{"compound": "Ti(NMe2)4 adsorbed on Si(100)-(2×1), with one F on each dimer atom", "system": "undissociated, 0.85 molecules/nm²", "method": "r2SCAN+rVV10", "remark": "partly dissociated, with a bond stretched by over 18%; at best metastable, as a reacted form is lower in r2SCAN+rVV10", "shortest Ti-F bond length between adsorbate and surface [angstrom]": 2.18, "shortest N-Si bond length between adsorbate and surface [angstrom]": 1.86, "largest change in d(Ti–N) from the free to the adsorbed molecule [angstrom]": 0.374, "largest change in d(C–N) from the free to the adsorbed molecule [angstrom]": 0.045, "largest change in d(C–H) from the free to the adsorbed molecule [angstrom]": -0.015}